Simulation summary

Compound; Space group; System; Method; Result
wurtzite CdS; P6₃mc; +2% uniaxial strain along [11-20], other dimensions held; DFT-r2SCAN; "average nearest-neighbor distance 2.562 angstrom; shortest bond length from S to its first coordination sphere 2.562 angstrom; maximum first-shell S–neighbour separation r_max 2.568 angstrom"
Hg₄CdSe₄Te; Imm2; on the lattice of Hg4ZnSe4Te; DFT-r2SCAN; "average nearest-neighbor distance 2.654 angstrom; Cd-site bond length averaged over the 4 nearest neighbours 2.699 angstrom"
Ir₂GaAl; P4/mmm; on the lattice of Co2GaAl; DFT-r2SCAN; "average nearest-neighbor distance 2.448 angstrom; Ir-site bond length averaged over the 8 nearest neighbours 2.453 angstrom"
MnGaGe; P4/nmm; -2.4% uniaxial strain along [100], other dimensions held; DFT-r2SCAN; "average nearest-neighbor distance 2.509 angstrom; shortest bond length from Ga to its first coordination sphere 2.478 angstrom; maximum first-shell Ga–neighbour separation r_max 2.806 angstrom"
CoIr₃Sb₄Se₄; R3; on the lattice of CoIr3Sb4Te4; DFT-HSE06; "average nearest-neighbor distance 2.633 angstrom; Se-site bond length averaged over the 4 nearest neighbours 2.644 angstrom"
MgLaNi₂Sb₂; P-3m1; on the lattice of MgLaNi2As2; DFT-r2SCAN; "average nearest-neighbor distance 2.577 angstrom; Sb-site bond length averaged over the 10 nearest neighbours 2.777 angstrom"
SrPdF₆; Fm-3m; on the lattice of CaPdF6; DFT-HSE06; "average nearest-neighbor distance 1.919 angstrom; Sr-site bond length averaged over the 6 nearest neighbours 2.282 angstrom"
In₃IrAu₂; P4/mmm; on the lattice of Mg3IrAu2; DFT-r2SCAN; "average nearest-neighbor distance 2.765 angstrom; In-site bond length averaged over the 14 nearest neighbours 2.964 angstrom"